Calculated properties

compound & system & theory & remark & result \\
\hline
In in place of Ge or Si at the interface of Ge on Si(001) & 1.69×10¹⁴ per cm² & r2SCAN & - & relative energy when substituting for Si in the bulk-like region of Si (main interface site = 0) 0.53 eV; substitutional dopant energy in the sixth silicon atomic layer from the interface, referenced to the primary interface site 0.51 eV; energy for Si-site substitution in the third atomic layer of Si with respect to the main interfacial site 0.43 eV; energy at the substitutional site in the second Si atomic layer relative to the main interface site 0.41 eV; relative energy E_rel on a lattice site in the 1st atomic plane of Si (main interface site taken as zero) 0.23 eV; relative energy E_rel on a lattice site in the 1st atomic plane of Ge (main interface site taken as zero) 0.20 eV \\
S substituting for Si at the β-Si3N4/Si(111) interface & sheet concentration of 1.95×10¹⁴ atoms/cm² & r2SCAN & another sort of site lies lower; a lone dopant may differ; an idealized interface; this method failed its lab check & relative energy when substituting for Si in the bulk-like region of Si (main interface site = 0) 0.92 eV; substitutional dopant energy in the sixth silicon atomic layer from the interface, referenced to the primary interface site 0.88 eV; energy for Si-site substitution in the third atomic layer of Si with respect to the main interfacial site 0.04 eV; relative energy E_rel on a lattice site in the 1st atomic plane of Si (main interface site taken as zero) 0.16 eV; energy at the substitutional site in the second Si atomic layer relative to the main interface site 0.00 eV; ΔE(X_N, interface) vs. main interface site -0.71 eV \\
C-for-Ge/Si substitution at the C49-phase TiSi2(010)/Si0.5Ge0.5(001) interface & sheet concentration of 1.62×10¹⁴ atoms/cm² & HSE06 & another sort of site lies lower; a lone dopant may differ; an idealized interface; the same calculation in r2SCAN failed its lab check & ΔE (substituting for Ge in bulk Si0.5Ge0.5, relative to the main interface site) 0.75 eV; relative energy ΔE at the substitutional Si site in the third atomic layer of Si0.5Ge0.5 (main interface site taken as zero) 0.40 eV; interfacial interstitial energy relative to the main interface site -0.82 eV; relative energy of the impurity substituting for Si in the first C49-TiSi2 atomic layer, referenced to the main interface site 0.00 eV; energy difference between X_Si in bulk C49-TiSi2 and the impurity at the main interface site (bulk minus interface) 0.80 eV \\
B substituting for Ge at the interface between GeO2 and the Ge(001) substrate & sheet concentration of 1.55×10¹⁴ atoms/cm² & r2SCAN & energies inside the insulator are largely the cost of charging the slab; a lone dopant may differ; an idealized interface; this method failed its lab check & relative energy when substituting for Ge in the bulk-like region of Ge (main interface site = 0) 2.43 eV; substitutional dopant energy in the sixth germanium atomic layer from the interface, referenced to the primary interface site 2.38 eV; energy for Ge-site substitution in the third atomic layer of Ge with respect to the main interfacial site 2.37 eV; relative energy E_rel on a lattice site in the 1st atomic plane of Ge (main interface site taken as zero) 0.65 eV; ΔE(X_Ge, interface) vs. main interface site 0.00 eV; ΔE (substituting for Ge in bulk GeO2, relative to the main interface site) 1.54 eV \\
Se_P at the In0.5Al0.5P/In0.5Ga0.5P(001) interface & sheet concentration of 1.55×10¹⁴ atoms/cm² & r2SCAN & - & ΔE (substituting for P in bulk In0.5Ga0.5P, relative to the main interface site) -0.04 eV; E(P site, 7th In0.5Ga0.5P atomic layer) − E(main interface site) -0.03 eV; relative energy ΔE at the substitutional P site in the third atomic layer of In0.5Ga0.5P (main interface site taken as zero) 0.00 eV; energy change on moving the impurity from the main interface site to the P site in the first atomic layer of In0.5Ga0.5P 0.01 eV; energy difference ΔE (P site in the 2nd In0.5Al0.5P atomic plane minus main interfacial site) 0.04 eV; ΔE (substituting for P in bulk In0.5Al0.5P, relative to the main interface site) 0.04 eV \\
Pd dopant on the interfacial Ti site of the TiSi(111)/Si(001) contact & sheet concentration of 1.12×10¹⁴ atoms/cm² & HSE06 & another sort of site lies lower; an idealized interface; the same calculation in r2SCAN failed its lab check & relative energy E_rel on a lattice site in the 1st atomic plane of Si (main interface site taken as zero) -0.42 eV; energy difference ΔE (Ti site in the 2nd TiSi atomic plane minus main interfacial site) 0.00 eV; ΔE (substituting for Ti in bulk TiSi, relative to the main interface site) 1.01 eV \\
Se substituting for Ge or Si at the SiO2/Si0.5Ge0.5(001) interface & sheet concentration of 1.62×10¹⁴ atoms/cm² & HSE06 & another sort of site lies lower; energies inside the oxide are probably several eV too high; a lone dopant may differ; an idealized interface; this method failed its lab check & ΔE (substituting for Ge in bulk Si0.5Ge0.5, relative to the main interface site) 0.89 eV; energy difference ΔE (Si site in the 2nd Si0.5Ge0.5 atomic plane minus main interfacial site) 0.00 eV; ΔE(X_O, interface) vs. main interface site -1.44 eV; ΔE (substituting for Si in bulk SiO2, relative to the main interface site) 7.58 eV \\
N in place of Si at the interface of GaP on Si(001) & 1.69×10¹⁴ per cm² & r2SCAN & another sort of site lies lower & relative energy E_rel on a lattice site in the 1st atomic plane of Si (main interface site taken as zero) 1.19 eV \\
Te in place of Si at the interface of Ti5Si3(0001) on Si(111) & 1.95×10¹⁴ per cm² & r2SCAN & another sort of site lies lower; the contact is strongly strained; a lone dopant may differ; an idealized interface; this method failed its lab check & relative energy when substituting for Si in the bulk-like region of Si (main interface site = 0) 2.16 eV; substitutional dopant energy in the sixth silicon atomic layer from the interface, referenced to the primary interface site 1.95 eV; energy for Si-site substitution in the third atomic layer of Si with respect to the main interfacial site 0.89 eV; energy at the substitutional site in the second Si atomic layer relative to the main interface site 0.20 eV; relative energy E_rel on a lattice site in the 1st atomic plane of Si (main interface site taken as zero) 0.00 eV; interstitial site energy in the bulk-like region of Ti5Si3, referenced to the main interfacial site 0.21 eV \\
Ti in place of Si at the interface of SiO2 on Si(001), abrupt model & 1.69×10¹⁴ per cm² & HSE06 & another sort of site lies lower; energies inside the oxide are probably several eV too high; an idealized interface; this method failed its lab check & relative energy when substituting for Si in the bulk-like region of Si (main interface site = 0) 3.00 eV; ΔE(X_Si, interface) vs. main interface site 0.00 eV; ΔE (substituting for Si in bulk SiO2, relative to the main interface site) 0.28 eV \\
Pt(001) contact on GaN(0001) with Ga replaced by Si at the interface & sheet concentration of 1.42×10¹⁴ atoms/cm² & r2SCAN & a nearly equal site gives another shift; a lone dopant may differ; an idealized interface; this method failed its lab check on Si and Ge & ΔE (substituting for Ga in bulk GaN, relative to the main interface site) 1.31 eV; energy on the Ga site in the fifth atomic layer of GaN relative to the main interface site 0.46 eV; relative energy ΔE at the substitutional Ga site in the third atomic layer of GaN (main interface site taken as zero) 0.00 eV; energy change on moving the impurity from the main interface site to the Ga site in the first atomic layer of GaN 0.07 eV \\
NiSi2(111) contact to Si(111) in the type-B epitaxial orientation, with bismuth substituted for silicon at the interface & sheet concentration of 1.95×10¹⁴ atoms/cm² & r2SCAN & a nearly equal site gives another shift; an idealized interface; this method failed its lab check & relative energy when substituting for Si in the bulk-like region of Si (main interface site = 0) 0.59 eV; substitutional dopant energy in the sixth silicon atomic layer from the interface, referenced to the primary interface site 0.50 eV; energy for Si-site substitution in the third atomic layer of Si with respect to the main interfacial site 0.30 eV; energy at the substitutional site in the second Si atomic layer relative to the main interface site 0.15 eV; relative energy E_rel on a lattice site in the 1st atomic plane of Si (main interface site taken as zero) 0.08 eV; energy change on moving the impurity from the main interface site to the Si site in the first atomic layer of NiSi2 0.00 eV \\
silicon replacing germanium at the interface between NiGe(010) and Ge(001) & sheet concentration of 1.55×10¹⁴ atoms/cm² & r2SCAN & an idealized interface; this method failed its lab check & ΔE (substituting for Ge in bulk NiGe, relative to the main interface site) 0.01 eV \\
cobalt replacing titanium at the interface of C54 TiSi2(311) on Si(111) & sheet concentration of 1.3×10¹⁴ atoms/cm² & HSE06 & another sort of site lies lower; the contact is strongly strained; an idealized interface; the same calculation in r2SCAN failed its lab check & relative energy E_rel on a lattice site in the 1st atomic plane of Si (main interface site taken as zero) -0.39 eV; relative energy of an impurity replacing Ti in the first atomic layer of C54 TiSi2, with respect to the main interface site 0.00 eV \\
NiSi2(110)/Si(110) interface with As substituted for Si & sheet concentration of 1.59×10¹⁴ atoms/cm² & HSE06 & a nearly equal site gives another shift; an idealized interface; the same calculation in r2SCAN failed its lab check & relative energy when substituting for Si in the bulk-like region of Si (main interface site = 0) 0.61 eV; energy for Si-site substitution in the third atomic layer of Si with respect to the main interfacial site 0.33 eV; energy at the substitutional site in the second Si atomic layer relative to the main interface site 0.00 eV; relative energy E_rel on a lattice site in the 1st atomic plane of Si (main interface site taken as zero) 0.06 eV; ΔE (substituting for Si in bulk NiSi2, relative to the main interface site) 0.76 eV \\
aluminum replacing silicon at the interface between MoSi2(110) and Si(111) & sheet concentration of 1.95×10¹⁴ atoms/cm² & r2SCAN & the contact is strongly strained; an idealized interface; this method failed its lab check & ΔE (substituting for Si in bulk MoSi2, relative to the main interface site) 0.17 eV \\
Se in place of Ge at the interface of NiGe(212) on Ge(001) & 1.55×10¹⁴ per cm² & HSE06 & the contact is strongly strained; an idealized interface; the same calculation in r2SCAN failed its lab check & relative energy when substituting for Ge in the bulk-like region of Ge (main interface site = 0) 1.77 eV; energy for Ge-site substitution in the third atomic layer of Ge with respect to the main interfacial site 0.60 eV; relative energy E_rel on a lattice site in the 1st atomic plane of Ge (main interface site taken as zero) 0.00 eV; ΔE (substituting for Ge in bulk NiGe, relative to the main interface site) 0.69 eV \\
carbon replacing silicon at the interface between IrSi(001) and Si(111) & sheet concentration of 1.3×10¹⁴ atoms/cm² & r2SCAN & another sort of site lies lower; the contact is strongly strained; an idealized interface; this method failed its lab check & ΔE (substituting for Si in bulk IrSi, relative to the main interface site) 3.21 eV \\
Mn in place of Ga or In at the interface of In0.5Ga0.5P on GaAs(001) & 1.56×10¹⁴ per cm² & r2SCAN & - & ΔE (substituting for Ga in bulk GaAs, relative to the main interface site) 0.20 eV; energy on the Ga site in the eighth atomic layer of GaAs relative to the main interface site 0.20 eV; relative energy E_rel at the gallium site in the 4th atomic plane of GaAs (main interface site as reference) 0.19 eV; energy difference ΔE (Ga site in the 2nd GaAs atomic plane minus main interfacial site) 0.15 eV; energy change on moving the impurity from the main interface site to the In site in the first atomic layer of In0.5Ga0.5P 0.17 eV; energy change on moving the impurity from the main interface site to the Ga site in the first atomic layer of In0.5Ga0.5P 0.00 eV \\
Cl in an interfacial interstitial site of the Si-on-Si0.75Ge0.25(001) heterostructure & sheet concentration of 1.66×10¹⁴ atoms/cm² & r2SCAN & the alloy is an ordered stand-in & interstitial site energy in the bulk-like region of Si0.75Ge0.25, referenced to the main interfacial site 0.05 eV; interfacial interstitial energy relative to the main interface site 0.00 eV; energy difference, interstitial in the Si interior minus principal interface site 0.03 eV \\
hydrogen interstitial at the Ti5Si3(10-11)/Si(001) interface & sheet concentration of 1.69×10¹⁴ atoms/cm² & HSE06 & the contact is strongly strained; an idealized interface; the same calculation in r2SCAN failed its lab check & energy difference, interstitial in the Si interior minus principal interface site 2.51 eV; interfacial interstitial energy relative to the main interface site 0.00 eV; interstitial site energy in the bulk-like region of Ti5Si3, referenced to the main interfacial site 0.05 eV \\
Au(001) contact on β-Ga2O3(100) with Ga replaced by Hf at the interface & sheet concentration of 2.83×10¹⁴ atoms/cm² & r2SCAN & a lone dopant may differ; an idealized interface; this method failed its lab check on Si and Ge & ΔE(X_Ga, bulk β-Ga2O3), referenced to the main interface site 1.26 eV; E_rel vs. main interface site, impurity substituting for gallium in the sixth monolayer of β-Ga2O3 1.18 eV; energy difference from the main interface site for a dopant replacing Ga in the fourth atomic plane of beta-Ga2O3 1.58 eV; E(X_Ga, first atomic layer of β-Ga2O3) − E(X, main interface site) 0.00 eV \\
Sb impurity on the Si site at the interface between C54-phase TiSi2(111) and Si(001) & sheet concentration of 1.12×10¹⁴ atoms/cm² & HSE06 & an idealized interface; the same calculation in r2SCAN failed its lab check & relative energy when substituting for Si in the bulk-like region of Si (main interface site = 0) 1.07 eV; energy for Si-site substitution in the third atomic layer of Si with respect to the main interfacial site 0.34 eV; relative energy E_rel on a lattice site in the 1st atomic plane of Si (main interface site taken as zero) 0.00 eV; substitutional impurity energy on the Si site in bulk C54-TiSi2, relative to the main interface site 1.05 eV \\
fluorine interstitial at the NiGe(212)/Ge(001) interface & sheet concentration of 1.55×10¹⁴ atoms/cm² & HSE06 & another sort of site lies lower; the contact is strongly strained; an idealized interface; the same calculation in r2SCAN failed its lab check & energy difference, interstitial in the Ge interior minus principal interface site 1.41 eV; interfacial interstitial energy relative to the main interface site 0.00 eV; interstitial site energy in the bulk-like region of NiGe, referenced to the main interfacial site 2.62 eV \\